Relaxed structures from a DFT study of As on Al's site at the Al core of the 30° Shockley partial in AlAs (F-43m)

They can include metastable forms and reference structures, such as a clean host or a free molecule. Learned potentials proposed many of the starting structures, and made any amorphous part.

The defect in the perfect supercell (Al287As289), relaxed in r2SCAN:
576
Lattice="20.8685 -19.675 0 20.8685 19.675 0 0 0 16.0646" pbc="T T T"
As 16.233 -13.94 -0.001
As 23.188 -13.94 -0.001
Al 18.551 -13.12 -0.001
Al 25.507 -13.121 -0.001
As 18.551 -10.661 -0.001
As 25.507 -10.662 0
Al 13.914 -9.841 -0.002
Al 20.869 -9.841 -0.001
Al 27.824 -9.84 0.004
As 20.867 -7.382 0
As 27.781 -7.383 0.023
Al 16.231 -6.562 -0.001
Al 23.185 -6.561 0.001
Al 30.087 -6.554 0.044
As 16.231 -4.102 -0.001
As 23.184 -4.102 0.001
As 30.121 -4.086 0.011
As 37.108 -4.092 0.01
Al 18.549 -3.282 -0.001
Al 25.501 -3.28 0.005
Al 32.437 -3.231 0.044
As 25.505 -0.821 0.001
As 32.45 -0.781 0.023
Al 20.868 -0.002 -0.001
Al 27.821 0.002 0.004
Al 34.781 -0.002 0.004
As 27.824 2.46 0
As 34.783 2.457 -0.001
Al 30.143 3.279 0
Al 37.102 3.276 -0.001
Al 32.463 6.556 -0.002
As 11.588 9.005 0.011
As 13.956 12.264 0.074
Al 19.711 -16.399 2.007
As 19.71 -13.94 2.007
As 26.665 -13.94 2.007
Al 15.073 -13.119 2.007
Al 22.029 -13.12 2.007
As 15.073 -10.66 2.007
As 22.028 -10.661 2.008
As 28.98 -10.663 2.011
Al 10.436 -9.84 2.006
Al 17.392 -9.841 2.007
Al 24.346 -9.842 2.009
As 10.436 -7.381 2.006
As 17.391 -7.382 2.007
As 24.33 -7.382 2.017
As 31.29 -7.388 2.03
Al 12.754 -6.561 2.006
Al 19.709 -6.562 2.009
Al 26.64 -6.558 2.031
As 5.798 -4.101 2.005
As 12.754 -4.102 2.006
As 19.708 -4.103 2.008
As 26.655 -4.099 2.017
As 33.625 -4.086 2.03
Al 8.117 -3.281 2.006
Al 15.072 -3.282 2.007
Al 22.026 -3.282 2.01
Al 28.969 -3.271 2.023
Al 35.942 -3.273 2.022
As 1.159 -0.823 2.006
As 8.116 -0.822 2.006
As 15.072 -0.823 2.006
As 22.027 -0.823 2.007
As 28.978 -0.813 2.017
As 35.942 -0.817 2.01
Al 3.478 -0.004 2.006
Al 10.435 -0.002 2.006
Al 17.391 -0.002 2.005
Al 24.345 -0.001 2.01
Al 31.292 0.02 2.03
Al 38.263 -0.001 2.008
As 3.478 2.456 2.006
As 10.436 2.458 2.006
As 17.391 2.457 2.001
As 24.347 2.457 2.006
As 31.299 2.473 2.016
As 38.261 2.457 2.007
Al 5.797 3.275 2.007
Al 12.756 3.275 2.005
Al 19.71 3.277 2.003
Al 26.665 3.279 2.009
Al 33.623 3.278 2.009
As 12.756 5.735 2.006
As 19.711 5.736 1.999
As 26.666 5.737 2.005
As 33.623 5.737 2.007
Al 8.116 6.552 2.008
Al 15.073 6.562 1.994
Al 22.029 6.556 2.002
Al 28.985 6.557 2.007
As 15.066 9.031 1.986
As 22.03 9.015 1.999
As 28.986 9.016 2.005
Al 10.427 9.831 2.023
Al 17.392 9.834 1.989
Al 24.348 9.835 2.002
As 17.374 12.295 1.986
As 24.347 12.294 2
Al 19.704 13.112 1.994
Al 26.666 13.114 2.004
As 19.711 15.572 2.005
Al 22.03 16.392 2.004
Al 33.614 -6.555 2.072
As 20.87 -17.219 4.015
Al 23.188 -16.399 4.015
As 16.232 -13.939 4.015
As 23.188 -13.94 4.015
Al 18.551 -13.12 4.016
Al 25.507 -13.12 4.016
As 11.595 -10.659 4.014
As 18.55 -10.661 4.016
As 25.505 -10.661 4.018
Al 13.914 -9.84 4.015
Al 20.869 -9.841 4.016
Al 27.823 -9.84 4.021
As 13.913 -7.381 4.015
As 20.863 -7.382 4.02
As 27.816 -7.38 4.027
Al 9.276 -6.561 4.013
Al 16.232 -6.562 4.016
Al 23.178 -6.56 4.025
Al 30.134 -6.561 4.035
As 9.276 -4.101 4.014
As 16.231 -4.103 4.015
As 23.183 -4.101 4.02
As 30.142 -4.1 4.02
As 37.104 -4.102 4.019
Al 4.639 -3.282 4.013
Al 11.594 -3.281 4.014
Al 18.549 -3.282 4.015
Al 25.499 -3.278 4.025
Al 32.46 -3.273 4.036
As 4.638 -0.823 4.014
As 11.594 -0.822 4.014
As 18.55 -0.823 4.013
As 25.503 -0.82 4.02
As 32.459 -0.814 4.027
As 39.42 -0.823 4.015
Al 0.002 -0.003 4.014
Al 6.957 -0.003 4.014
Al 13.913 -0.003 4.014
Al 20.868 -0.003 4.015
Al 27.82 0.003 4.025
Al 34.781 -0.001 4.021
As 6.957 2.456 4.015
As 13.914 2.456 4.013
As 20.869 2.456 4.011
As 27.823 2.461 4.019
As 34.782 2.458 4.017
Al 9.276 3.276 4.015
Al 16.232 3.278 4.008
Al 23.187 3.277 4.013
Al 30.14 3.285 4.024
Al 37.101 3.276 4.016
As 9.276 5.735 4.016
As 16.232 5.739 4.003
As 23.189 5.736 4.01
As 30.143 5.742 4.018
Al 11.596 6.552 4.015
Al 18.551 6.557 4.005
Al 25.507 6.557 4.013
Al 32.464 6.557 4.016
As 11.596 9.012 4.019
As 18.549 9.016 4
As 25.508 9.016 4.01
Al 13.914 9.833 4.011
Al 20.869 9.834 4.005
Al 27.826 9.835 4.013
As 20.866 12.294 4.002
As 27.826 12.295 4.012
Al 16.233 13.114 4.011
Al 23.186 13.113 4.007
As 23.189 15.573 4.012
Al 18.554 16.392 4.014
As 13.918 12.291 4.054
Al 19.71 -16.399 6.024
As 19.71 -13.94 6.024
As 26.667 -13.939 6.024
Al 15.073 -13.12 6.024
Al 22.029 -13.12 6.024
As 15.073 -10.661 6.023
As 22.028 -10.661 6.025
As 28.987 -10.659 6.026
Al 10.435 -9.84 6.022
Al 17.391 -9.841 6.024
Al 24.346 -9.84 6.026
As 10.435 -7.381 6.022
As 17.389 -7.382 6.025
As 24.345 -7.381 6.03
As 31.305 -7.381 6.031
Al 12.754 -6.561 6.022
Al 19.707 -6.561 6.028
Al 26.663 -6.56 6.037
As 5.799 -4.101 6.021
As 12.753 -4.102 6.022
As 19.707 -4.102 6.025
As 26.664 -4.101 6.029
As 33.623 -4.103 6.031
Al 8.117 -3.281 6.022
Al 15.072 -3.282 6.023
Al 22.024 -3.281 6.027
Al 28.983 -3.281 6.03
Al 35.943 -3.285 6.03
As 1.161 -0.823 6.022
As 8.116 -0.822 6.022
As 15.072 -0.824 6.022
As 22.026 -0.822 6.024
As 28.983 -0.821 6.029
As 35.941 -0.824 6.025
Al 3.479 -0.003 6.022
Al 10.435 -0.002 6.022
Al 17.39 -0.003 6.02
Al 24.344 0 6.027
Al 31.302 -0.001 6.037
Al 38.26 -0.004 6.024
As 3.479 2.457 6.023
As 10.436 2.457 6.022
As 17.391 2.456 6.016
As 24.346 2.459 6.023
As 31.303 2.458 6.029
As 38.26 2.456 6.023
Al 5.798 3.276 6.023
Al 12.755 3.276 6.022
Al 19.71 3.277 6.018
Al 26.663 3.28 6.026
Al 33.622 3.277 6.026
As 12.756 5.734 6.021
As 19.711 5.735 6.013
As 26.665 5.739 6.022
As 33.622 5.736 6.024
Al 8.117 6.556 6.025
Al 15.076 6.552 6.016
Al 22.029 6.556 6.017
Al 28.984 6.559 6.026
As 15.078 9.008 6.009
As 22.03 9.015 6.013
As 28.985 9.017 6.023
Al 10.439 9.834 6.03
Al 17.395 9.833 6.012
Al 24.348 9.836 6.017
As 17.399 12.292 6.009
As 24.348 12.295 6.015
Al 19.714 13.112 6.015
Al 26.666 13.114 6.019
As 19.712 15.572 6.021
Al 22.03 16.392 6.021
Al 33.625 -6.563 6.053
As 20.87 -17.219 8.031
Al 23.188 -16.399 8.031
As 16.232 -13.941 8.032
As 23.189 -13.939 8.032
Al 18.551 -13.12 8.032
Al 25.508 -13.119 8.032
As 11.594 -10.661 8.031
As 18.551 -10.661 8.032
As 25.508 -10.659 8.033
Al 13.913 -9.841 8.031
Al 20.87 -9.841 8.033
Al 27.827 -9.839 8.034
As 13.912 -7.382 8.031
As 20.87 -7.381 8.035
As 27.832 -7.38 8.041
Al 9.275 -6.561 8.03
Al 16.23 -6.562 8.033
Al 23.189 -6.561 8.038
Al 30.155 -6.564 8.042
As 9.276 -4.101 8.03
As 16.23 -4.103 8.031
As 23.185 -4.102 8.034
As 30.146 -4.103 8.034
As 37.101 -4.109 8.033
Al 4.64 -3.281 8.029
Al 11.594 -3.281 8.031
Al 18.548 -3.282 8.032
Al 25.503 -3.281 8.035
Al 32.469 -3.292 8.042
As 4.639 -0.822 8.031
As 11.594 -0.822 8.031
As 18.549 -0.823 8.03
As 25.505 -0.821 8.035
As 32.464 -0.829 8.041
As 39.42 -0.825 8.03
Al 0.001 -0.004 8.03
Al 6.957 -0.002 8.031
Al 13.913 -0.004 8.03
Al 20.866 -0.001 8.031
Al 27.823 0 8.035
Al 34.782 -0.005 8.034
As 6.958 2.457 8.031
As 13.915 2.454 8.028
As 20.868 2.458 8.028
As 27.824 2.459 8.033
As 34.782 2.455 8.032
Al 9.277 3.278 8.031
Al 16.234 3.274 8.025
Al 23.186 3.279 8.03
Al 30.144 3.276 8.037
Al 37.101 3.275 8.032
As 9.279 5.737 8.031
As 16.236 5.73 8.022
As 23.187 5.737 8.027
As 30.144 5.735 8.033
Al 11.598 6.559 8.03
Al 18.552 6.554 8.022
Al 25.505 6.558 8.029
Al 32.463 6.555 8.032
As 11.602 9.017 8.033
As 18.557 9.01 8.017
As 25.506 9.017 8.027
Al 13.928 9.834 8.023
Al 20.872 9.834 8.022
Al 27.824 9.837 8.03
As 13.921 12.288 8.037
As 20.876 12.293 8.021
As 27.825 12.296 8.028
Al 16.237 13.1 8.023
Al 23.191 13.113 8.025
As 23.191 15.573 8.028
Al 18.549 16.389 8.029
Al 19.71 -16.4 10.039
As 19.711 -13.94 10.04
As 26.668 -13.938 10.04
Al 15.072 -13.121 10.04
Al 22.03 -13.12 10.04
As 15.072 -10.662 10.04
As 22.031 -10.66 10.041
As 28.99 -10.66 10.039
Al 10.435 -9.84 10.038
Al 17.391 -9.842 10.04
Al 24.35 -9.84 10.042
As 10.434 -7.381 10.038
As 17.39 -7.382 10.04
As 24.352 -7.381 10.046
As 31.348 -7.379 10.027
Al 12.753 -6.561 10.039
Al 19.708 -6.561 10.041
Al 26.673 -6.562 10.048
As 5.799 -4.101 10.038
As 12.753 -4.102 10.039
As 19.707 -4.102 10.04
As 26.663 -4.102 10.043
As 33.635 -4.145 10.027
Al 8.117 -3.281 10.038
Al 15.071 -3.282 10.039
Al 22.025 -3.281 10.041
Al 28.978 -3.277 10.031
Al 35.94 -3.289 10.044
As 1.16 -0.823 10.038
As 8.117 -0.822 10.039
As 15.072 -0.824 10.038
As 22.026 -0.822 10.039
As 28.984 -0.82 10.043
As 35.943 -0.828 10.038
Al 3.478 -0.002 10.039
Al 10.435 -0.001 10.039
Al 17.39 -0.003 10.038
Al 24.344 0 10.041
Al 31.306 -0.01 10.048
Al 38.26 -0.006 10.039
As 3.48 2.457 10.039
As 10.436 2.458 10.039
As 17.392 2.455 10.035
As 24.345 2.458 10.038
As 31.305 2.451 10.045
As 38.26 2.454 10.039
Al 5.798 3.277 10.039
Al 12.756 3.276 10.036
Al 19.709 3.278 10.036
Al 26.663 3.279 10.04
Al 33.623 3.273 10.041
As 12.76 5.732 10.033
As 19.71 5.736 10.033
As 26.665 5.738 10.037
As 33.622 5.733 10.04
Al 8.12 6.556 10.039
Al 15.078 6.558 10.029
Al 22.028 6.557 10.035
Al 28.983 6.557 10.039
As 15.081 9.007 10.024
As 22.029 9.015 10.033
As 28.984 9.016 10.038
Al 10.441 9.838 10.044
Al 17.391 9.835 10.019
Al 24.347 9.836 10.035
As 17.401 12.29 10.025
As 24.35 12.295 10.034
Al 19.71 13.109 10.028
Al 26.667 13.115 10.037
As 19.715 15.569 10.032
Al 22.03 16.392 10.035
Al 33.713 -6.626 10.121
As 20.869 -17.221 12.047
Al 23.188 -16.399 12.047
As 16.231 -13.943 12.048
As 23.19 -13.939 12.048
Al 18.55 -13.122 12.047
Al 25.51 -13.118 12.047
As 11.594 -10.66 12.046
As 18.551 -10.662 12.048
Al 13.913 -9.841 12.047
Al 20.869 -9.841 12.048
Al 27.834 -9.84 12.045
As 13.912 -7.382 12.047
As 20.868 -7.382 12.048
Al 9.275 -6.561 12.046
Al 16.231 -6.562 12.048
Al 23.185 -6.561 12.049
Al 30.162 -6.536 11.987
As 9.276 -4.101 12.046
As 16.231 -4.102 12.047
As 23.184 -4.102 12.049
As 37.112 -4.145 12.026
Al 4.639 -3.281 12.046
Al 11.594 -3.281 12.047
Al 18.549 -3.282 12.048
Al 25.502 -3.28 12.049
Al 32.445 -3.307 11.987
As 4.639 -0.821 12.046
As 11.594 -0.822 12.046
As 18.549 -0.823 12.047
As 25.504 -0.821 12.049
As 39.416 -0.832 12.046
Al 6.958 -0.001 12.047
Al 13.913 -0.003 12.046
Al 20.867 -0.002 12.047
Al 27.821 0.001 12.048
Al 34.784 -0.012 12.044
As 34.781 2.449 12.049
As 6.96 2.459 12.047
As 13.914 2.456 12.045
As 20.868 2.457 12.045
As 27.824 2.459 12.047
Al 9.278 3.281 12.047
Al 16.233 3.276 12.043
Al 23.186 3.278 12.046
Al 30.143 3.278 12.048
Al 37.099 3.272 12.047
As 9.284 5.742 12.046
As 16.235 5.732 12.037
As 23.187 5.737 12.043
As 30.144 5.737 12.047
Al 11.606 6.563 12.038
Al 18.55 6.559 12.04
Al 25.505 6.557 12.045
Al 32.463 6.555 12.047
As 11.639 9.019 12.026
As 18.548 9.017 12.036
As 25.507 9.016 12.044
Al 20.866 9.834 12.04
Al 27.825 9.836 12.046
Al 13.942 9.953 11.999
As 20.874 12.293 12.036
As 27.825 12.295 12.045
Al 16.128 13.047 11.999
Al 23.189 13.114 12.042
As 23.19 15.574 12.044
Al 18.547 16.38 12.037
Al 20.866 19.669 12.046
As 25.513 -10.657 12.05
As 27.845 -7.378 12.061
As 30.128 -4.091 12.051
As 32.467 -0.842 12.061
As 13.829 12.353 12.207
Al 36.005 -3.309 14.037
As 12.757 5.736 14.049
As 19.71 5.736 14.048
Al 15.075 6.562 14.038
As 15.071 9.018 14.002
As 22.029 9.015 14.048
Al 10.482 9.783 14.037
Al 17.387 9.838 14.046
As 17.388 12.295 14.002
Al 19.705 13.11 14.038
As 19.712 15.571 14.048
Al 19.708 -16.403 14.054
As 19.709 -13.943 14.055
As 26.672 -13.933 14.055
Al 15.073 -13.121 14.055
Al 22.028 -13.121 14.055
As 15.073 -10.661 14.055
As 22.029 -10.661 14.056
As 29.001 -10.642 14.057
Al 10.435 -9.84 14.054
Al 17.391 -9.841 14.056
Al 24.348 -9.841 14.056
As 10.435 -7.381 14.054
As 17.39 -7.382 14.056
As 24.345 -7.381 14.056
As 31.21 -7.411 14.061
Al 12.754 -6.561 14.055
Al 19.708 -6.562 14.056
Al 26.662 -6.558 14.061
As 5.798 -4.101 14.054
As 12.754 -4.102 14.055
As 19.708 -4.102 14.056
As 26.658 -4.1 14.059
As 33.62 -4.004 14.061
Al 8.116 -3.281 14.054
Al 15.072 -3.282 14.055
Al 22.026 -3.281 14.057
Al 28.97 -3.271 14.066
As 1.161 -0.822 14.053
As 8.117 -0.822 14.055
As 15.072 -0.823 14.055
As 22.027 -0.822 14.055
As 28.98 -0.816 14.058
As 35.93 -0.843 14.057
Al 3.48 -0.001 14.054
Al 10.435 -0.002 14.054
Al 17.39 -0.002 14.055
Al 24.345 -0.001 14.057
Al 31.299 0 14.061
Al 38.255 -0.013 14.052
As 38.256 2.449 14.055
As 3.481 2.459 14.055
As 10.436 2.458 14.054
As 17.391 2.457 14.052
As 24.346 2.458 14.054
As 31.302 2.458 14.055
Al 5.801 3.28 14.054
Al 12.755 3.277 14.052
Al 19.709 3.278 14.052
Al 26.664 3.279 14.056
Al 33.622 3.275 14.056
As 26.666 5.737 14.053
As 33.622 5.734 14.055
Al 8.124 6.563 14.053
Al 22.028 6.557 14.051
Al 28.984 6.557 14.055
As 28.985 9.016 14.053
Al 24.346 9.835 14.051
As 24.347 12.295 14.051
Al 26.666 13.114 14.053
Al 22.029 16.392 14.051
As 32.979 -6.106 15.168
Al 13.907 9.783 16.009
Al 16.279 13.138 16.009
As 20.869 -17.219 16.063
Al 23.189 -16.399 16.063
As 11.595 -10.66 16.062
As 13.913 -7.381 16.063
Al 9.276 -6.561 16.062
As 9.276 -4.101 16.062
Al 4.638 -3.282 16.061
Al 11.594 -3.281 16.063
As 4.638 -0.822 16.062
As 11.595 -0.822 16.062
As 18.55 -0.823 16.062
As 39.419 -0.822 16.062
Al 0.002 -0.003 16.061
Al 6.957 -0.003 16.062
Al 13.913 -0.002 16.062
As 6.957 2.457 16.063
As 13.914 2.457 16.061
As 20.869 2.457 16.06
Al 9.276 3.276 16.062
Al 16.232 3.28 16.059
Al 23.187 3.277 16.062
As 9.275 5.736 16.063
As 16.23 5.741 16.052
As 23.189 5.736 16.059
As 30.144 5.737 16.063
Al 11.597 6.541 16.059
Al 18.551 6.556 16.056
Al 25.506 6.557 16.061
As 18.552 9.014 16.051
As 25.507 9.016 16.059
Al 20.869 9.835 16.055
Al 27.826 9.836 16.061
As 20.864 12.294 16.051
As 27.826 12.295 16.061
Al 23.184 13.113 16.058
As 23.188 15.573 16.06
Al 18.565 16.395 16.058
